1. rhombohedral Sn₄P₃ (R3̄m), +1.5% axial strain in the [112̄0] direction: MACE-MPA-0 (machine-learned potential) energy relative to the unstrained cell 0.973 meV/atom, uniaxial stress, positive in tension 0.872 GPa
2. hcp Mg, ε_biax = -2% in the (0001) plane: PW91 (remark: doubtful) energy relative to the unstrained cell 4.873 meV/atom
3. W3MoSe8 (Imm2), +1.6% biaxial strain in the (010) plane: PBE+D3(BJ) energy relative to the unstrained cell 6.848 meV/atom, mean in-plane stress, positive in tension 3.461 GPa
4. rhombohedral WTi₄C₅ (R3̄m), +2.4% axial strain in the [0001] direction: PET-OMat-S (machine-learned potential) energy relative to the unstrained cell 7.167 meV/atom, uniaxial stress, positive in tension 9.500 GPa